{"compound": "Zn4SSe2Te", "space_group": "P3m1", "method": "revPBE", "directional harmonic mean hole mass ⟨1/mh*⟩⁻¹ [mₑ]": 0.288}
{"compound": "GaIn2P3", "space_group": "I-4m2", "method": "WC", "directional harmonic mean hole mass ⟨1/mh*⟩⁻¹ [mₑ]": 0.143}
{"compound": "LuInTa2O8", "space_group": "P2", "method": "rSCAN", "remark": "doubtful", "directional harmonic mean hole mass ⟨1/mh*⟩⁻¹ [mₑ]": 1.617}
{"compound": "In2GaAlN4", "space_group": "P3m1", "system": "+1% biaxial strain in the (0001) plane", "method": "DFT-PBEsol", "directional harmonic mean hole mass ⟨1/mh*⟩⁻¹ [mₑ]": 0.274, "strain energy Es [meV per atom]": 2.289, "mean biaxial stress (tension positive) [GPa]": 2.893}
{"compound": "Ge2SbScTe5", "space_group": "P3m1", "method": "DFT (LDA)", "directional harmonic mean hole mass ⟨1/mh*⟩⁻¹ [mₑ]": 0.110}
{"compound": "TeMoN3F3", "space_group": "Cm", "method": "DFT-PBEsol", "remark": "doubtful", "directional harmonic mean hole mass ⟨1/mh*⟩⁻¹ [mₑ]": 0.320}
{"compound": "Al2PAs", "space_group": "Pm", "method": "DFT-PBE", "directional harmonic mean hole mass ⟨1/mh*⟩⁻¹ [mₑ]": 0.286, "VRH shear modulus G [GPa]": 43.31, "Young's modulus (Voigt–Reuss–Hill average) [GPa]": 108.9, "ν_VRH": 0.257, "Vickers hardness HV from an empirical formula [GPa]": 6.540}
{"compound": "Y2GaN3", "space_group": "P3m1", "method": "DFT-PBEsol", "directional harmonic mean hole mass ⟨1/mh*⟩⁻¹ [mₑ]": 2.374, "VRH shear modulus G [GPa]": 34.02, "Young's modulus (Voigt–Reuss–Hill average) [GPa]": 93.45, "elastic tensor component C11 [GPa]": 174.2, "elastic tensor component C12 [GPa]": 107.3}